HSE06 hybrid DFT gives a missing As atom near the Al2O3/GaAs(001) interface, As-terminated on the GaAs side (6.5 Å into the GaAs from interface 1, the upper As-terminated (001) face of GaAs against Al2O3, at a site bonded to 4 Ga) (remark: one site in one model; a metastable level; the defect moves or rebonds away from this site; not converged with the cell's size; this method missed its lab check) an ε_vert(-2→-3) − E_VBM(GaAs) of 0.81 eV, an energy gained by relaxing the defect in charge state -3 from the geometry of charge state -2 of 0.26 eV, an ε_vert(-3→-2) − E_VBM(GaAs) of 0.44 eV, an energy gained by relaxing the defect in charge state -2 from the geometry of charge state -3 of 0.11 eV and a configuration coordinate displacement ΔQ for the -2/-3 transition of 3.3 amu^½ Å.

HSE06 hybrid DFT gives near-interfacial arsenic vacancy in the HfO2/GaAs(110) system (7.1 Å into the GaAs from interface 1, the upper (110) face of GaAs against HfO2, at a site bonded to 4 Ga) (remark: one site in one model; a metastable level; the defect moves or rebonds away from this site; this method missed its lab check) an ε_vert(-2→-3) − E_VBM(GaAs) of 1.14 eV, an energy gained by relaxing the defect in charge state -3 from the geometry of charge state -2 of 0.43 eV, an ε_vert(-3→-2) − E_VBM(GaAs) of 0.53 eV, an energy gained by relaxing the defect in charge state -2 from the geometry of charge state -3 of 0.18 eV and a configuration coordinate displacement ΔQ for the -2/-3 transition of 6.8 amu^½ Å.

HSE06 hybrid DFT predicts that an As vacancy near the interface of pseudomorphic Al0.25Ga0.75As on GaAs(001) (9.2 Å into the GaAs from interface 1, at a site bonded to 4 Ga) (remark: one site in one model; a metastable level; this method missed its lab check) has an ε_vert(+3→+2) − E_VBM(GaAs) of 0.42 eV, an energy gained by relaxing the defect in charge state +2 from the geometry of charge state +3 of 0.33 eV and a configuration coordinate displacement ΔQ for the +3/+2 transition of 5.3 amu^½ Å.